First-principles data

We ran r2SCAN+rVV10 on MgIn2SiP4 (I-42m) and found that its mass density is 3.66 g/cm^3 and its cohesive energy per atom is 3.69 eV/atom.

When Hf3 O8 Si1 (I-42m) is calculated with r2SCAN, the mass density is 9.07 g/cm^3, the energy above the convex hull of competing phases is 58 meV/atom and the cohesive energy per atom is 7.44 eV/atom.

We ran r2SCAN on La2ZnSnO6 (P21/c) and found that its mass density is 7.05 g/cm^3, its energy above the convex hull of competing phases is 19 meV/atom and its cohesive energy per atom is 5.74 eV/atom.

When cesium barium lanthanum telluride (CsBaLaTe7) (Cmcm) is calculated with rev-vdW-DF2, the mass density is 5.79 g/cm^3, the energy above the convex hull of competing phases is 81 meV/atom and the electronic DOS g(EF) is 0.26 per eV per atom.

When Cu3 S2 Se2 Ta1 (Cmm2) is calculated with r2SCAN, the mass density is 5.68 g/cm^3, the energy above the convex hull of competing phases is -2 meV/atom and the cohesive energy per atom is 4.49 eV/atom.

When potassium tungsten oxide (KWO3) (Pm-3m) is calculated with r2SCAN, the mass density is 7.45 g/cm^3, the energy above the convex hull of competing phases is -8 meV/atom, the cohesive energy per atom is 5.80 eV/atom and the electronic DOS g(EF) is 0.20 per eV per atom.

When Cs1 Cu1 P1 Se2 Te1 (P21/c) is calculated with r2SCAN, the mass density is 4.44 g/cm^3, the energy above the convex hull of competing phases is 14 meV/atom and the cohesive energy per atom is 3.12 eV/atom.

We ran r2SCAN on bismuth platinum oxide (Bi7Pt10O24) (P1) and found that its mass density is 11.71 g/cm^3 and its electronic DOS g(EF) is 0.377 per eV per atom.